DFT results

[r2SCAN + Boltzmann transport with a constant mean free path] SrPd₃O₄ (No. 223), r2SCAN-optimized geometry (remark: not checked against measurements; it has a gap, or nearly one, in some functional, so may be no metal): transverse orbital magnetoresistance Δρ/ρ at Bλ = 100 T nm (averaged over three axes) = 4.1 %, transverse orbital magnetoresistance Δρ/ρ at Bλ = 1000 T nm (averaged over three axes) = 140 %, orbital magnetoresistance with field parallel to current (average of three axes, B times mean free path = 100 T nm) = 1.4 %, orbital magnetoresistance with field parallel to current (average of three axes, B times mean free path = 1000 T nm) = 20 %
[HSE06 + Boltzmann transport with a constant mean free path] hexagonal Mg₂Ni, r2SCAN-optimized geometry (remark: not checked against measurements): transverse orbital magnetoresistance Δρ/ρ at Bλ = 100 T nm (averaged over three axes) = 6.7 %, transverse orbital magnetoresistance Δρ/ρ at Bλ = 1000 T nm (averaged over three axes) = 130 %, orbital magnetoresistance with field parallel to current (average of three axes, B times mean free path = 100 T nm) = 3.9 %, orbital magnetoresistance with field parallel to current (average of three axes, B times mean free path = 1000 T nm) = 55 %